First-principles data

Calculations on the hexagonal WC(10-10)/cuprite Cu2O(110) interface with r2SCAN+rVV10 (remark: this method failed a lab check: work of separation) yield a work of separation of 1.96 J/m².